First-principles data

1. Cs2ZnSnTe4 (I-42m, No. 121): hybrid DFT (HSE06) HSE06 BTE lattice thermal conductivity κL in the best-conducting direction at 300 K 1.50 W/m·K
2. zinc-blende beryllium polonide (F-43m, No. 216): hybrid DFT (HSE06) HSE06 BTE lattice thermal conductivity κL in the best-conducting direction at 300 K 57.27 W/m·K, increase in lattice thermal conductivity on isotopic purification at 300 K (HSE06) 0 %
3. Na2Ni3O6 (C2/m, No. 12), temperature: 300: hybrid DFT (HSE06) (remark: without scattering by spins) HSE06 BTE lattice thermal conductivity κL in the best-conducting direction at 300 K 15.58 W/m·K, average lattice thermal conductivity without isotope scattering at 300 K from the Boltzmann transport equation using HSE06 11.80 W/m·K, lattice contribution to the a-axis thermal conductivity at 300 K (HSE06 + BTE) 15.58 W/m·K, BTE-calculated LTC along the b axis at 300 K using HSE06 15.00 W/m·K, HSE06 lattice thermal conductivity κ_lat in the c direction at 300 K from the phonon Boltzmann equation 5.06 W/m·K
4. iridarsenite (IrAs2) (P21/c), temperature: 300: hybrid DFT (HSE06) HSE06 BTE lattice thermal conductivity κL in the best-conducting direction at 300 K 39.74 W/m·K, average lattice thermal conductivity without isotope scattering at 300 K from the Boltzmann transport equation using HSE06 37.98 W/m·K, Γ_4ph/Γ_total of heat-carrying modes (300 K, BTE, HSE06) 2.0 %, Λ at κ_cum/κL = 0.5 (HSE06 phonon BTE, 300 K) 167.9 nm, lattice contribution to the a-axis thermal conductivity at 300 K (HSE06 + BTE) 35.53 W/m·K, BTE-calculated LTC along the b axis at 300 K using HSE06 38.86 W/m·K
5. CdGaSbTe (R3m, No. 160): hybrid DFT (HSE06) HSE06 BTE lattice thermal conductivity κL in the best-conducting direction at 300 K 8.85 W/m·K
6. BeSnAsP (Cc, No. 9): hybrid DFT (HSE06) HSE06 BTE lattice thermal conductivity κL in the best-conducting direction at 300 K 32.32 W/m·K
7. tetragonal silicon disulfide (I-42d, No. 122), temperature: 300: hybrid DFT (HSE06) HSE06 BTE lattice thermal conductivity κL in the best-conducting direction at 300 K 15.31 W/m·K, average lattice thermal conductivity without isotope scattering at 300 K from the Boltzmann transport equation using HSE06 14.09 W/m·K, Γ_4ph/Γ_total of heat-carrying modes (300 K, BTE, HSE06) 11.5 %, Λ at κ_cum/κL = 0.5 (HSE06 phonon BTE, 300 K) 47.1 nm, lattice contribution to the a-axis thermal conductivity at 300 K (HSE06 + BTE) 13.12 W/m·K, BTE-calculated LTC along the b axis at 300 K using HSE06 13.12 W/m·K
8. corundum-type Mg4Ta2O9: hybrid DFT (HSE06) HSE06 BTE lattice thermal conductivity κL in the best-conducting direction at 300 K 7.85 W/m·K
9. MgSb2Se4 (C2/m, No. 12), temperature: 300: HSE06+D3 HSE06 BTE lattice thermal conductivity κL in the best-conducting direction at 300 K 3.28 W/m·K, average lattice thermal conductivity without isotope scattering at 300 K from the Boltzmann transport equation using HSE06 1.90 W/m·K, Γ_4ph/Γ_total of heat-carrying modes (300 K, BTE, HSE06) 5.8 %, Λ at κ_cum/κL = 0.5 (HSE06 phonon BTE, 300 K) 16.2 nm, lattice contribution to the a-axis thermal conductivity at 300 K (HSE06 + BTE) 1.56 W/m·K, BTE-calculated LTC along the b axis at 300 K using HSE06 3.28 W/m·K
10. LuInO3 (R-3, No. 148): hybrid DFT (HSE06) HSE06 BTE lattice thermal conductivity κL in the best-conducting direction at 300 K 11.08 W/m·K
11. Hg3BeTe4 (P-43m), temperature: 300: hybrid DFT (HSE06) HSE06 BTE lattice thermal conductivity κL in the best-conducting direction at 300 K 1.45 W/m·K, average lattice thermal conductivity without isotope scattering at 300 K from the Boltzmann transport equation using HSE06 1.46 W/m·K, Γ_4ph/Γ_total of heat-carrying modes (300 K, BTE, HSE06) 29.7 %, Λ at κ_cum/κL = 0.5 (HSE06 phonon BTE, 300 K) 55.1 nm, lattice contribution to the a-axis thermal conductivity at 300 K (HSE06 + BTE) 1.45 W/m·K, BTE-calculated LTC along the b axis at 300 K using HSE06 1.45 W/m·K
12. CrTiVTe4 (Cm, No. 8), temperature: 300: hybrid DFT (HSE06) (remark: without scattering by spins, k-mesh untested) HSE06 BTE lattice thermal conductivity κL in the best-conducting direction at 300 K 2.18 W/m·K, average lattice thermal conductivity without isotope scattering at 300 K from the Boltzmann transport equation using HSE06 1.78 W/m·K, lattice contribution to the a-axis thermal conductivity at 300 K (HSE06 + BTE) 1.46 W/m·K, BTE-calculated LTC along the b axis at 300 K using HSE06 2.18 W/m·K, HSE06 lattice thermal conductivity κ_lat in the c direction at 300 K from the phonon Boltzmann equation 1.41 W/m·K
13. spinel Y2MgTe4, temperature: 300: hybrid DFT (HSE06) HSE06 BTE lattice thermal conductivity κL in the best-conducting direction at 300 K 3.47 W/m·K, average lattice thermal conductivity without isotope scattering at 300 K from the Boltzmann transport equation using HSE06 3.51 W/m·K, Γ_4ph/Γ_total of heat-carrying modes (300 K, BTE, HSE06) 13.1 %, Λ at κ_cum/κL = 0.5 (HSE06 phonon BTE, 300 K) 90.4 nm, lattice contribution to the a-axis thermal conductivity at 300 K (HSE06 + BTE) 3.47 W/m·K, BTE-calculated LTC along the b axis at 300 K using HSE06 3.47 W/m·K
14. K2HgO2 (I4/mmm, No. 139): hybrid DFT (HSE06) HSE06 BTE lattice thermal conductivity κL in the best-conducting direction at 300 K 3.17 W/m·K
15. ZrSi2O6 (C2/c, No. 15), temperature: 300: hybrid DFT (HSE06) HSE06 BTE lattice thermal conductivity κL in the best-conducting direction at 300 K 4.19 W/m·K, average lattice thermal conductivity without isotope scattering at 300 K from the Boltzmann transport equation using HSE06 3.32 W/m·K, Γ_4ph/Γ_total of heat-carrying modes (300 K, BTE, HSE06) 22.8 %, Λ at κ_cum/κL = 0.5 (HSE06 phonon BTE, 300 K) 35.9 nm, lattice contribution to the a-axis thermal conductivity at 300 K (HSE06 + BTE) 2.54 W/m·K, BTE-calculated LTC along the b axis at 300 K using HSE06 4.19 W/m·K
16. ditellurium pentoxide (Te2O5) (P21, No. 4), temperature: 300: hybrid DFT (HSE06) HSE06 BTE lattice thermal conductivity κL in the best-conducting direction at 300 K 8.66 W/m·K, average lattice thermal conductivity without isotope scattering at 300 K from the Boltzmann transport equation using HSE06 6.15 W/m·K, Γ_4ph/Γ_total of heat-carrying modes (300 K, BTE, HSE06) 10.6 %, Λ at κ_cum/κL = 0.5 (HSE06 phonon BTE, 300 K) 38.2 nm, lattice contribution to the a-axis thermal conductivity at 300 K (HSE06 + BTE) 6.85 W/m·K, BTE-calculated LTC along the b axis at 300 K using HSE06 8.66 W/m·K
17. CdSiP2 (I-42d), temperature: 300: hybrid DFT (HSE06) HSE06 BTE lattice thermal conductivity κL in the best-conducting direction at 300 K 14.27 W/m·K, average lattice thermal conductivity without isotope scattering at 300 K from the Boltzmann transport equation using HSE06 14.13 W/m·K, Γ_4ph/Γ_total of heat-carrying modes (300 K, BTE, HSE06) 10.5 %, Λ at κ_cum/κL = 0.5 (HSE06 phonon BTE, 300 K) 427.4 nm, lattice contribution to the a-axis thermal conductivity at 300 K (HSE06 + BTE) 14.27 W/m·K, BTE-calculated LTC along the b axis at 300 K using HSE06 14.27 W/m·K; vs experiment: thermal conductivity 13.6 W/(m K) (chalcopyrite, single crystal)
18. Cu2CdSiTe2Se2 (Fmm2, No. 42), temperature: 300: hybrid DFT (HSE06) HSE06 BTE lattice thermal conductivity κL in the best-conducting direction at 300 K 3.37 W/m·K, average lattice thermal conductivity without isotope scattering at 300 K from the Boltzmann transport equation using HSE06 3.07 W/m·K, Γ_4ph/Γ_total of heat-carrying modes (300 K, BTE, HSE06) 15.0 %, Λ at κ_cum/κL = 0.5 (HSE06 phonon BTE, 300 K) 107.1 nm, lattice contribution to the a-axis thermal conductivity at 300 K (HSE06 + BTE) 3.07 W/m·K, BTE-calculated LTC along the b axis at 300 K using HSE06 3.37 W/m·K
19. stannite CuZn2GaSe4, temperature: 300: hybrid DFT (HSE06) HSE06 BTE lattice thermal conductivity κL in the best-conducting direction at 300 K 9.23 W/m·K, average lattice thermal conductivity without isotope scattering at 300 K from the Boltzmann transport equation using HSE06 8.61 W/m·K, Γ_4ph/Γ_total of heat-carrying modes (300 K, BTE, HSE06) 13.0 %, Λ at κ_cum/κL = 0.5 (HSE06 phonon BTE, 300 K) 133.1 nm, lattice contribution to the a-axis thermal conductivity at 300 K (HSE06 + BTE) 8.10 W/m·K, BTE-calculated LTC along the b axis at 300 K using HSE06 8.10 W/m·K
20. zircon-type titanium orthosilicate, temperature: 300: hybrid DFT (HSE06) HSE06 BTE lattice thermal conductivity κL in the best-conducting direction at 300 K 8.37 W/m·K, average lattice thermal conductivity without isotope scattering at 300 K from the Boltzmann transport equation using HSE06 7.94 W/m·K, Γ_4ph/Γ_total of heat-carrying modes (300 K, BTE, HSE06) 9.5 %, Λ at κ_cum/κL = 0.5 (HSE06 phonon BTE, 300 K) 9.2 nm, lattice contribution to the a-axis thermal conductivity at 300 K (HSE06 + BTE) 8.37 W/m·K, BTE-calculated LTC along the b axis at 300 K using HSE06 8.37 W/m·K
21. Na2ZnO2 (P21/c): hybrid DFT (HSE06) HSE06 BTE lattice thermal conductivity κL in the best-conducting direction at 300 K 3.26 W/m·K
22. ZnAlSbTe (Pmn21, No. 31), temperature: 300: hybrid DFT (HSE06) HSE06 BTE lattice thermal conductivity κL in the best-conducting direction at 300 K 14.73 W/m·K, average lattice thermal conductivity without isotope scattering at 300 K from the Boltzmann transport equation using HSE06 14.38 W/m·K, Γ_4ph/Γ_total of heat-carrying modes (300 K, BTE, HSE06) 13.5 %, Λ at κ_cum/κL = 0.5 (HSE06 phonon BTE, 300 K) 233.2 nm, lattice contribution to the a-axis thermal conductivity at 300 K (HSE06 + BTE) 14.73 W/m·K, BTE-calculated LTC along the b axis at 300 K using HSE06 13.27 W/m·K
23. Lu2ZrO5 (Cmcm): hybrid DFT (HSE06) HSE06 BTE lattice thermal conductivity κL in the best-conducting direction at 300 K 14.19 W/m·K
24. arsenopyrite-type FeAsTe, temperature: 300: hybrid DFT (HSE06) HSE06 BTE lattice thermal conductivity κL in the best-conducting direction at 300 K 24.92 W/m·K, average lattice thermal conductivity without isotope scattering at 300 K from the Boltzmann transport equation using HSE06 23.29 W/m·K, Γ_4ph/Γ_total of heat-carrying modes (300 K, BTE, HSE06) 1.7 %, Λ at κ_cum/κL = 0.5 (HSE06 phonon BTE, 300 K) 114.0 nm, lattice contribution to the a-axis thermal conductivity at 300 K (HSE06 + BTE) 21.73 W/m·K, BTE-calculated LTC along the b axis at 300 K using HSE06 22.37 W/m·K
25. rhodium sesquioxide (Rh2O3) (R-3c, No. 167), temperature: 300: hybrid DFT (HSE06) HSE06 BTE lattice thermal conductivity κL in the best-conducting direction at 300 K 86.10 W/m·K, average lattice thermal conductivity without isotope scattering at 300 K from the Boltzmann transport equation using HSE06 82.78 W/m·K, Γ_4ph/Γ_total of heat-carrying modes (300 K, BTE, HSE06) 1.6 %, Λ at κ_cum/κL = 0.5 (HSE06 phonon BTE, 300 K) 210.2 nm, lattice contribution to the a-axis thermal conductivity at 300 K (HSE06 + BTE) 81.02 W/m·K, BTE-calculated LTC along the b axis at 300 K using HSE06 81.02 W/m·K
26. ZnAl2Se2S2 (C2, No. 5): hybrid DFT (HSE06) HSE06 BTE lattice thermal conductivity κL in the best-conducting direction at 300 K 12.20 W/m·K
27. strontium zinc oxide (SrZnO2) (Pnma, No. 62): hybrid DFT (HSE06) HSE06 BTE lattice thermal conductivity κL in the best-conducting direction at 300 K 6.20 W/m·K
28. Ag2HgGeTe3Se (Cm, No. 8), temperature: 300: hybrid DFT (HSE06) (remark: k-mesh untested) HSE06 BTE lattice thermal conductivity κL in the best-conducting direction at 300 K 0.50 W/m·K, average lattice thermal conductivity without isotope scattering at 300 K from the Boltzmann transport equation using HSE06 0.48 W/m·K, lattice contribution to the a-axis thermal conductivity at 300 K (HSE06 + BTE) 0.45 W/m·K, BTE-calculated LTC along the b axis at 300 K using HSE06 0.50 W/m·K, HSE06 lattice thermal conductivity κ_lat in the c direction at 300 K from the phonon Boltzmann equation 0.48 W/m·K
29. Ho3CoO6 (R-3, No. 148), temperature: 300: hybrid DFT (HSE06) HSE06 BTE lattice thermal conductivity κL in the best-conducting direction at 300 K 12.16 W/m·K, average lattice thermal conductivity without isotope scattering at 300 K from the Boltzmann transport equation using HSE06 11.10 W/m·K, Γ_4ph/Γ_total of heat-carrying modes (300 K, BTE, HSE06) 2.2 %, Λ at κ_cum/κL = 0.5 (HSE06 phonon BTE, 300 K) 151.2 nm, lattice contribution to the a-axis thermal conductivity at 300 K (HSE06 + BTE) 12.16 W/m·K, BTE-calculated LTC along the b axis at 300 K using HSE06 12.16 W/m·K
30. Be2Ge2AsP3 (C2, No. 5): hybrid DFT (HSE06) HSE06 BTE lattice thermal conductivity κL in the best-conducting direction at 300 K 59.07 W/m·K
31. LaBi2O4Cl (P4/mmm, No. 123), temperature: 300: hybrid DFT (HSE06) HSE06 BTE lattice thermal conductivity κL in the best-conducting direction at 300 K 5.10 W/m·K, average lattice thermal conductivity without isotope scattering at 300 K from the Boltzmann transport equation using HSE06 3.65 W/m·K, Γ_4ph/Γ_total of heat-carrying modes (300 K, BTE, HSE06) 19.1 %, Λ at κ_cum/κL = 0.5 (HSE06 phonon BTE, 300 K) 9.8 nm, lattice contribution to the a-axis thermal conductivity at 300 K (HSE06 + BTE) 5.10 W/m·K, BTE-calculated LTC along the b axis at 300 K using HSE06 5.10 W/m·K
32. ZrSnO4 (Cmmm), temperature: 300: hybrid DFT (HSE06) HSE06 BTE lattice thermal conductivity κL in the best-conducting direction at 300 K 40.31 W/m·K, average lattice thermal conductivity without isotope scattering at 300 K from the Boltzmann transport equation using HSE06 31.34 W/m·K, Γ_4ph/Γ_total of heat-carrying modes (300 K, BTE, HSE06) 3.4 %, Λ at κ_cum/κL = 0.5 (HSE06 phonon BTE, 300 K) 63.6 nm, lattice contribution to the a-axis thermal conductivity at 300 K (HSE06 + BTE) 24.85 W/m·K, BTE-calculated LTC along the b axis at 300 K using HSE06 26.20 W/m·K